Computed values

rutile SnO₂, complex of F on the O site and a Sn vacancy defect (F_O–Vac_Sn), charge -2, spin 1/2, about C1 symmetry, nucleus: Sn with 6 O at 2.06 to 2.08 Å, 3.57 Å from the atom with the most spin by DD-PBE0 on HSE06 geometries (remark: the isotropic part lacks core polarization) -> isotropic ¹¹⁹Sn hyperfine coupling a 23.7 MHz, axial ¹¹⁹Sn hyperfine coupling b (A∥ = a + 2b) -0.85 MHz
Si₄₀O₄₀N₁₈C₁₀H₁₄ model of amorphous SiOCN with 11 at.% hydrogen, one Ne atom, TS geometry, bottleneck site of one supercell, within a ring formed by 7 Si, 2 N and 5 O atoms, centred 1.73 Å from the closest atom of the undistorted network, shortest contact Ne···O = 2.31 Å by r2SCAN+rVV10 (remark: the glass is a bond-switching model) -> Bader charge of Ne -0.04 e, largest displacement of an atom of the glass 1.27 Å, strain energy of the glass 0.43 eV
amorphous In-Zn-O with In:Zn = 1:3, Zn atom (with a share of the trapped electrons; neighbours O at 1.93, 1.95 and 2.08 Å; nearest metal Zn at 2.44 Å; 1.69 Å from the defect) at an O vacancy holding one H (charge -1; as H on metal; the missing O was bonded to 4 Zn; nearest metals Zn at 1.3 Å, Zn at 1.7 Å, Zn at 1.7 Å, Zn at 2.8 Å and In at 3.3 Å) by LAK ΔSCF on r2SCAN geometries (remark: not checked against measurements; a learned potential made the glass; it may ionize in a larger cell; metals trap two of the electrons, and in HSE06 such forms are almost never as stable as charge +1; includes a lasting rearrangement of the glass; without the cell's charged background, about 0.2 eV higher per unit of positive charge) -> core-level Zn 2p binding-energy shift (relative to its element's mean in the defect-free film) -0.33 eV
In-Ga-Zn oxide (amorphous, 10:1:1 metal atomic ratio), In atom (bonded to 6 O; 3.65 Å from the defect) at interstitial H (charge -1; as H on metal; nearest metals In at 1.8 Å, In at 2.1 Å, Ga at 2.9 Å, In at 3.6 Å and In at 3.7 Å) by r²SCAN (remark: not checked against measurements; a learned potential made the glass; usually not the lowest form at this charge; without the cell's charged background, about 0.2 eV higher per unit of positive charge; with the core hole its sign may differ) -> initial-state In 1s binding-energy shift (relative to its element's mean in the defect-free film) -0.06 eV, initial-state In 1s binding-energy shift (relative to the same atom without the defect) 0.08 eV
reactant adduct of the vapor-phase abstraction step TiF₄ + H → TiF₃ + HF, calculated as a doublet by ωB97M-V//ωB97X-D3(BJ) (remark: not checked against measurements) -> enthalpy at 298 K relative to the separated reactants 1.5 kJ/mol
gaseous InMe3(NH3)⁺, doublet, cation of: amminetrimethylindium by ωB97X-D3(BJ) -> largest C-In-N angle 100 degrees
bare Co(0001), C atom (in C6H6N; bonded to H and 2 C; one of 2 alike) of the adsorbed product of the step aniline → NHPh* + H* (aniline dissociates at a bond to H), coverage 1.19 per nm² by PBEsol ΔSCF on r2SCAN+rVV10 geometries (remark: not checked against measurements; the product may have lower forms) -> core-level C 1s binding-energy shift (relative to C bonded to H and 2 C in gaseous aniline, 1.39 and 1.40 Å from its heavy neighbours, after adding the adsorbate-free surface's work function) -0.19 eV
the reaction Ru(Me-amd)2(CO)2* + O* → Ru(CH3NC(CH3)NCH2)(Me-amd)(CO)2* + OH* on Ru(10-11), Me-amd: N,N'-dimethylacetamidinate by harmonic transition-state theory on r2SCAN+rVV10//rev-vdW-DF2 (remark: the same calculation in rev-vdW-DF2 missed its lab check on barriers; a lower path, on which other bonds change too, may exist) -> log10 of the forward rate constant in s⁻¹ (200 °C, per site at unit coverages) -2.3, log10 of the forward rate constant in s⁻¹ (300 °C, per site at unit coverages) 0.2, log10 of the forward rate constant in s⁻¹ (400 °C, per site at unit coverages) 2.0, log10 of the backward rate constant in s⁻¹ (300 °C, per site at unit coverages) -0.2
the reaction H2O* + O* → 2 OH* on Si-terminated TaSi2(10-12) by r2SCAN+rVV10//rev-vdW-DF2 (remark: not checked against measurements; the surface itself rearranges) -> reaction energy (each species adsorbed separately) -0.49 eV
wurtzite GaN alloyed with Gd at 8.33% of the cation sites, biaxially strained (+2%) (0001) film, single Ga₄₄Gd₄N₄₈ SQS, coherent polarization reversal through the layered hexagonal phase by GGA-PBEsol -> spontaneous polarization (half the charge switched along c) 118.9 μC/cm²
the gas-phase dissociative ionization e⁻ + MoOBr → MoBr + O⁺ + 2 e⁻ by PBE0-D3(BJ)//ωB97X-D3(BJ) (remark: not checked against measurements) -> thermochemical threshold energy at 0 K 19.73 eV
fcc Al symmetric tilt Σ5 (310)/[001] GB with Si solute, in the boundary plane on an Al site, 1 solute per 1.01 nm² by r²SCAN (remark: this method missed its lab check) -> segregation energy from a substitutional site in bulk Al (negative if bound) -0.27 eV